Computed values

We ran DFT-r2SCAN on La2Ir3PtSn4 (space group P-4m2) and found that its average volume of lanthanum atoms by Bader partitioning is 22.2 Å3, its average volume of iridium atoms by Bader partitioning is 25.6 Å3, its average volume of platinum atoms by Bader partitioning is 24.0 Å3 and its average volume of tin atoms by Bader partitioning is 19.1 Å3. We ran r2SCAN+rVV10 on Sr3CaPa2P6 (space group C2/m) and found that its enthalpy of formation is -1.46 eV per atom. We ran DFT-r2SCAN on TlMgF$_5$ (space group C2/c) and found that its average QTAIM charge of Tl is 2.01 e, its average QTAIM charge of Mg is 1.80 e and its average QTAIM charge of F is -0.76 e. We ran DFT-r2SCAN on CaRh$_4$As$_3$ (space group P4/mmm) and found that its ρλ figure of merit along the worst transport axis is 28.4 ×10⁻¹⁶ Ω m². When CaSn$_2$As$_2$ (space group R$\bar{3}$m) is calculated with r2SCAN+rVV10, the imaginary part of the dielectric constant due to interband transitions at 0.5 eV is 3.2, the imaginary part of the dielectric constant due to interband transitions at 0.75 eV is 5.6, the imaginary part of the dielectric constant due to interband transitions at 1 eV is 8.9, the imaginary part of the dielectric constant due to interband transitions at 1.25 eV is 12, the imaginary part of the dielectric constant due to interband transitions at 1.5 eV is 13 and the imaginary part of the dielectric constant due to interband transitions at 2 eV is 15. When Ba$_4$Al$_3$Sn (space group Pmm2) is calculated with DFT-r2SCAN, the total spin magnetization with SOC is 1.73 μB per formula unit. We ran DFT-r2SCAN on Mn3Rh4Cu (space group Pmmm) and found that its net magnetic moment μ is 0.00 μB per atom. When ordered ZnSn$_{0.5}$Ge$_{0.5}$N$_2$ (space group Pmn2$_1$) is calculated with r2SCAN shifted to the HSE06 gap, the theoretical absorption onset energy minus bandgap is 0.07 eV, the photon energy at which the direct absorption coefficient reaches 10 μm⁻¹ is 3.25 eV, the direct absorption coefficient at 589 nm is 1.5 per μm and the limiting efficiency of a 0.5-micrometre-thick solar cell based on the direct absorption spectrum is 21.5 %.